First-principles data

PET-OMat-S (machine-learned potential) run on monoclinic TiRhCu intermetallic [C2/c] finished: atomic volume = 14.1 A^3/atom
MACE-MPA-0 (machine-learned potential) run on rhombohedral In3Ga2As4Sb [R3m], +2% biaxial strain in the (0001) plane finished: atomic volume = 29.5 A^3/atom